Calculated properties

Q: What does r²SCAN+rVV10 give for a loss peak (mostly the symmetric Si-H stretch of SiH3 bonded to Ge) in the infrared difference spectrum (after less before, reacting groups only, field normal to the surface, 20 cm-1 line width) of the step SiH3* → SiH* + H2(g) (at two bonded surface atoms (Ge-SiH3 and Ge-H)) on otherwise H-covered Si(110) (1.3 nm² cell) (remark: not checked against measurements; this method's intensities are noisy on Si and Ge, and weak ones by twofold or more; the product may have lower forms)?
A: The IR intensity loss per cell (equivalent single line of the same peak height) is 30 km/mol.

Q: What does r²SCAN+rVV10 give for a loss peak (mostly the O-H stretch of weakly hydrogen-bonded OH bonded to Si; the lower in wavenumber of 2 such) in the infrared difference spectrum (after less before, reacting groups only, field normal to the surface, 20 cm-1 line width) of the step Hf-O-H* + HfCl4 → Hf-O-HfCl3* + HCl (earlier: HfCl4 binds at O-H and loses Cl as HCl, then H2O replaces the grafted group's Cl with OH, releasing HCl (three times)) on low-cristobalite SiO<sub>2</sub>(101) (single-silanol coverage: 4.9 nm⁻²) (1.6 nm² cell) (remark: not checked against measurements; the product may have lower forms)?
A: The IR intensity loss per cell (equivalent single line of the same peak height) is 7.9 km/mol.